bare Ru(0001) surface, reaction Hf(MeCp)2Me(OMe) → C14H19HfO* + H* (by C-H scission; Hf(MeCp)2Me(OMe) = methoxo(methyl)bis(methylcyclopentadienyl)hafnium) at a full inhibitor layer of pyridine (bound by pyridine → pyridine*; 2.5 per nm²), 1.57 nm² surface unit cell, gas-phase pressure of 10 Pa | transition-state theory on rev-vdW-DF2//r2SCAN+rVV10 (remark: not checked against measurements; the inhibitors move aside, over an unknown barrier; with estimated vibrations) | Arrhenius activation energy of the reaction from the adsorbed state (250 °C) 1.12 eV | log10 of the rate constant of the reaction from the adsorbed state in s⁻¹ (250 °C) -0.3 | log10 of the reverse rate constant in s⁻¹ (250 °C) 2.5 | log10 of the reaction probability per collision (250 °C) -12.9
clean (110)-oriented NiAl surface, reaction Hf(NMe2)4 → C8H23HfN4* + H* (by C-H scission; Hf(NMe2)4 = tetrakis(dimethylamido)hafnium) at a full inhibitor layer of aniline (bound by aniline → C6H6N* + ½ H2; 4.3 per nm²), less one molecule per cell,, 0.92 nm² surface unit cell, gas-phase pressure of 10 Pa | transition-state theory on r2SCAN+rVV10 (remark: not checked against measurements; crowded by its periodic images; with estimated vibrations) | Arrhenius activation energy of the reaction from the adsorbed state (250 °C) 1.33 eV | log10 of the prefactor of the reaction from the adsorbed state in s⁻¹ (250 °C) 8.6 | log10 of the rate constant of the reaction from the adsorbed state in s⁻¹ (250 °C) -4.2